DFT results

GGA-PBEsol run on Al2CrMoB2 in Amm2, #38 finished: shear elastic modulus = 145 GPa, Young's modulus of elasticity = 353 GPa
r²SCAN run on Fe12Mn17 in I-43m, #217 finished: highest magnetic moment on any atom = 3.74 μ_B, spontaneous magnetization = 0.183 T, Fermi-level spin polarization magnitude = 5 %
r2SCAN+DMFT at 600 K with a fixed double counting, paramagnetic run on Ni2MgHoAs2 in P-3m1, #164, double counting: fixed, bands: r2scan, kelvin: 600 (remark: 4f levels left out; 4f moments left out) finished: paramagnetic DMFT band gap = 0.0 eV, ratio of the DMFT effective mass to the band mass = 1.30, Sommerfeld coefficient γ per formula unit from DMFT = 8.8 mJ/(mol K²), largest persistent on-site moment along one axis in the paramagnetic DMFT solution = 0.10 μ_B, largest equal-time local moment along one axis in DMFT = 0.92 μ_B
r2SCAN+U run on FeSrSbO5 in C2/c, #15 finished: highest magnetic moment on any atom = 3.79 μ_B, spontaneous magnetization = 0.00 T, magnetic energy difference ΔE = E_other − EFM (lowest-energy other order) = -18 meV per magnetic atom
r²SCAN run on Y2GeAs in Cmcm, #63 finished: bulk modulus B0 = 81 GPa
r²SCAN run on MnLiH3 in Pmmn, #59 (remark: the magnetic order is undecided) finished: total magnetic moment per atom = 0.60 Bohr magnetons per atom
r2SCAN+rVV10 run on Al3AsSe3 in Cm, #8 finished: shear elastic modulus = 28 GPa, Young's modulus of elasticity = 71 GPa
r²SCAN run on Mn2TiB4 in Immm, #71, (001) slab finished: surface formation energy = 2.20 J/m2
r²SCAN run on Mn3Mo2Si in P63/mmc, #194, (10-12) slab finished: surface formation energy = 2.53 J/m2
r2SCAN+DMFT at 600 K with U = 8.9 eV, paramagnetic run on SrV2O5 in Pmmn, u: 8.9, double counting: following, bands: r2scan, kelvin: 600 finished: paramagnetic DMFT band gap = 1.41 eV, largest persistent on-site moment along one axis in the paramagnetic DMFT solution = 1.00 μ_B, largest equal-time local moment along one axis in DMFT = 1.54 μ_B
r2SCAN+rVV10 run on HfZn2O4 in C2/m, #12 finished: bulk modulus B0 = 89 GPa
HSE run on NbTiAlO6 in P42nm, #102 finished: computed band gap Eg = 3.49 eV